First-principles data

formula & case & method & remark & result \\
\hline
bare GaN(10-10) & surface Ga atom (bonded to 3 N, and to Cl of the adsorbate; level with the adsorbate-free surface's top heavy atom) beside reacted SiH2Cl2 (split into ClH2Si (on Ga and N) and Cl (on Ga)), coverage 1.01 per nm² & r²SCAN ΔSCF on r²SCAN+rVV10 geometries & its lab check passed, but had no case like this; its calibration, in a metal, may not carry over; other products may be lower & Ga 2p3/2 XPS binding energy referred to the vacuum level of the surface before adsorption and calibrated to a single measured peak 1122.47 eV \\
clean a-InGaZnO$_{4}$ slab & surface Ga atom (bonded to 4 O; 2.5 Å below the surface's top heavy atom) & HSE06 ΔSCF on r²SCAN+rVV10 geometries & its lab check passed, but had no case like this; one small patch, and a learned potential made the glass; its calibration, in a metal, may not carry over & vacuum-referenced Ga 2p3/2 core-level binding energy calibrated against one experimental peak 1122.81 eV \\
hydroxylated (0001) surface of α-Al$_{2}$O$_{3}$ with a bridging OH density of 15.3 nm⁻² & Ga atom (bonded to 3 Cl, and to O of the surface) of intact adsorbed GaCl3, at a coverage of 0.73/nm² & r²SCAN ΔSCF on r²SCAN+rVV10 geometries & its lab check passed, but had no case like this; its calibration, in a metal, may not carry over & Ga 2p3/2 XPS binding energy referred to the vacuum level of the surface before adsorption and calibrated to a single measured peak 1123.21 eV \\
GaAs(100)-(2×2), ending in As dimers with one H each & - & HSE06 ΔSCF on r²SCAN+rVV10 geometries & its lab check passed, but had no case like this; its calibration, in a metal, may not carry over & Ga 2p3/2 core-level binding energy of an interior atom about 6 Å below the surface (relative to vacuum, calibrated against one experimental peak) 1121.52 eV; As 3d5/2 core-level binding energy of an interior atom about 6 Å below the surface (relative to vacuum, calibrated against one experimental peak) 45.55 eV \\
clean ($\bar{1}$11)-oriented monoclinic HfO$_{2}$ surface & Ga atom (bonded to 3 C, and to O of the surface) of intact adsorbed GaEt3, at a coverage of 0.76/nm² & PBEsol ΔSCF on r²SCAN+rVV10 geometries & its lab check passed, but had no case like this; its calibration, in a metal, may not carry over & Ga 2p3/2 XPS binding energy referred to the vacuum level of the surface before adsorption and calibrated to a single measured peak 1120.99 eV \\
H/Si(100)-(2×1) (1 ML, one H per dimer atom) & Ga atom (in C2H6Ga; bonded to 2 C, and to Si of the surface) of reacted GaMe3 (split into C2H6Ga (on Si) and CH3 (on Si)), at a coverage of 0.85/nm² & r²SCAN ΔSCF on r²SCAN+rVV10 geometries & its lab check passed, but had no case like this; its calibration, in a metal, may not carry over; other products may be lower & Ga 2p3/2 XPS binding energy referred to the vacuum level of the surface before adsorption and calibrated to a single measured peak 1121.98 eV \\
adsorbate-free β-Ga$_{2}$O$_{3}$(010) & surface Ga atom (bonded to 3 O, and to Cl of the adsorbate; 0.1 Å below the adsorbate-free surface's top heavy atom; one of 2 alike) beside the adsorbed product of the step HfCl4 → HfCl3* + Cl*, at a coverage of 0.73/nm² & r²SCAN ΔSCF on r²SCAN+rVV10 geometries & its lab check passed, but had no case like this; the surface is metastable, as it has a lower form; its calibration, in a metal, may not carry over; the product may have lower forms & Ga 2p3/2 XPS binding energy referred to the vacuum level of the surface before adsorption and calibrated to a single measured peak 1123.76 eV \\
α-cristobalite SiO$_{2}$(101) surface with 4.9 single silanol groups per nm² & Ga atom (in C2H8GaHfO3; bonded to 2 O and 2 C) of the adsorbed product of the step Hf-O-H* + GaMe3 → Hf-O-GaMe2* + CH4 (earlier: HfCl4 binds at O-H and loses Cl as HCl, then H2O replaces the grafted group's Cl with OH, releasing HCl (three times)), at a coverage of 0.61/nm² & HSE06 ΔSCF on r²SCAN+rVV10 geometries & its lab check passed, but had no case like this; its calibration, in a metal, may not carry over; the product may have lower forms & Ga 2p3/2 XPS binding energy referred to the vacuum level of the surface before adsorption and calibrated to a single measured peak 1122.89 eV \\
β-Si3N4(0001) with 6.0 NH2 and 6.0 NH per nm² & Ga atom (bonded to 3 C, and to N of the surface) of intact adsorbed GaEt3, coverage 0.67 per nm² & PBEsol ΔSCF on r²SCAN+rVV10 geometries & its lab check passed, but had no case like this; its calibration, in a metal, may not carry over & Ga 2p3/2 XPS binding energy referred to the vacuum level of the surface before adsorption and calibrated to a single measured peak 1119.71 eV \\